DFT results

CsYTeSe [R3m] by r²SCAN -> total (electronic + ionic) dielectric constant 11.7
Hg$_{4}$SSe$_{3}$ [P3m1] by GGA-PBEsol -> B$_{0}$ 53 GPa
TiMo2Ru [I4/mmm] by r²SCAN -> phonon-induced electrical resistivity parallel to the basal plane at 300 K 16.73 uOhm cm, e-ph resistivity at 300 K (I ∥ c) 31.32 uOhm cm, dimensionless electron–phonon coupling λ$_{el}$-ph 0.309, electron mean free path at 300 K 10.79 nm
In$_{5}$As$_{3}$Sb$_{2}$ [I$\bar{4}$m2] by GGA-PBEsol -> C$_{44}$ 30.51 GPa, ν$_{VRH}$ 0.298, empirical-model Hv 3.513 GPa, longitudinal sound velocity v$_{l}$ (polycrystalline) 3.783 km/s, transverse acoustic velocity v$_{T}$ in polycrystalline form 2.030 km/s, Debye characteristic temperature from elastic data 215.6 K